At the the study of doping limits (r2SCAN, against HSE06's band edges) level, Ti₈SrBa₇O₂₄ in I4mm, No. 107 shows an n-type dopability limit below the conduction-band minimum (CBM) of -0.93 eV, a p-type doping limit above the VBM of 0.95 eV and a lower of the n-type and p-type doping limits of -0.93 eV.
At the the study of doping limits (r2SCAN+rVV10, against HSE06's band edges) level, chalcopyrite silver indium sulfide in I4̄2d, No. 122 shows an n-type dopability limit below the conduction-band minimum (CBM) of -0.08 eV and a p-type doping limit above the VBM of 0.09 eV.
According to the study of doping limits (r2SCAN, against HSE06's band edges), AlGaCu₂Se₂S₂ in C2, No. 5 has an n-type dopability limit below the conduction-band minimum (CBM) of 0.865 eV and a p-type doping limit above the VBM of -0.19 eV.
According to the study of doping limits (r2SCAN, against HSE06's band edges), SnHgCu₂SeS₃ in Cm, No. 8 has an n-type dopability limit below the conduction-band minimum (CBM) of -0.13 eV, a p-type doping limit above the VBM of 0.19 eV and a larger of the n-type and p-type doping limits of 0.19 eV.
At the the study of doping limits (r2SCAN, against HSE06's band edges) level, CaFe2O4-type strontium indate shows an n-type dopability limit below the conduction-band minimum (CBM) of -0.51 eV, a p-type doping limit above the VBM of 0.86 eV and a lower of the n-type and p-type doping limits of -0.51 eV.
According to the study of doping limits (r2SCAN+rVV10, against HSE06's band edges), CdCu₂SiSe₄ in I4̄2m, No. 121 has an n-type dopability limit below the conduction-band minimum (CBM) of 0.71 eV and a p-type doping limit above the VBM of 0.11 eV.
At the the study of doping limits (r2SCAN, against HSE06's band edges) level, Ga10Sn2O19 in Cmc21 shows an n-type dopability limit below the conduction-band minimum (CBM) of 1.05 eV and a p-type doping limit above the VBM of 2.07 eV.
At the the study of doping limits (r2SCAN, against HSE06's band edges) level, BeCd₄S₅ in I4̄, No. 82 shows an n-type dopability limit below the conduction-band minimum (CBM) of -0.47 eV and a p-type doping limit above the VBM of 0.03 eV.
At the the study of doping limits (r2SCAN, against HSE06's band edges) level, tetragonal Ru₂Ge₃ shows an n-type dopability limit below the conduction-band minimum (CBM) of 0.22 eV and a p-type doping limit above the VBM of -0.39 eV.
At the the study of doping limits (r2SCAN+rVV10, against HSE06's band edges) level, Hf2(CN2)N2 in P-3m1 shows an n-type dopability limit below the conduction-band minimum (CBM) of 0.70 eV, a p-type doping limit above the VBM of 0.61 eV and a larger of the n-type and p-type doping limits of 0.70 eV.
At the the study of doping limits (r2SCAN+rVV10, against HSE06's band edges) level, Ag₂SiTe₂Se in Cmc2₁, No. 36 shows an n-type dopability limit below the conduction-band minimum (CBM) of 0.73 eV and a p-type doping limit above the VBM of -0.08 eV.
According to the study of doping limits (r2SCAN, against HSE06's band edges), Cs3BP2 in C2/c has an n-type dopability limit below the conduction-band minimum (CBM) of -0.10 eV, a p-type doping limit above the VBM of 0.20 eV and a lower of the n-type and p-type doping limits of -0.10 eV.
At the the study of doping limits (r2SCAN, against HSE06's band edges) level, BiAlCdTe in Pmn2₁, No. 31 shows an n-type dopability limit below the conduction-band minimum (CBM) of -0.40 eV.
At the the study of doping limits (r2SCAN+rVV10, against HSE06's band edges) level, Ca6N2Te3 in R-3c shows an n-type dopability limit below the conduction-band minimum (CBM) of 0.04 eV and a p-type doping limit above the VBM of 0.28 eV.
At the the study of doping limits (r2SCAN, against HSE06's band edges) level, BiAg₅O₄ in P2₁/c, No. 14 shows an n-type dopability limit below the conduction-band minimum (CBM) of 0.92 eV and a p-type doping limit above the VBM of 0.39 eV.
At the the study of doping limits (r2SCAN+rVV10, against HSE06's band edges) level, ScBiCaSe₄ in P2/m, No. 10 shows an n-type dopability limit below the conduction-band minimum (CBM) of 0.59 eV, a p-type doping limit above the VBM of 0.15 eV and a larger of the n-type and p-type doping limits of 0.59 eV.